Computed values

- a Ga vacancy near the interface of Al2O3 on As-terminated In0.5Ga0.5As(001), 8.3 Å into the In0.5Ga0.5As from interface 1, the upper As-terminated (001) face of In0.5Ga0.5As against Al2O3, at a site bonded to 4 As: TASK (remark: one site in one model; a metastable level in HSE06; not converged with the cell's size; a broken-symmetry spin state; the same calculation in HSE06 missed its lab check) transition level above valence band of In0.5Ga0.5As (-1/-2) 0.09 eV